We ran DFT-r2SCAN on Li3BiO4 (P42/mnm) and found that its density-of-states mass of the electrons is 0.56 mₑ, its electron mass in the lightest direction is 0.52 mₑ, its electron mass in the heaviest direction is 0.63 mₑ, its electrons' distance to the next band at their edge is 0.57 eV, its density-of-states mass of the holes is 11.21 mₑ and its hole mass in the lightest direction is 2.82 mₑ.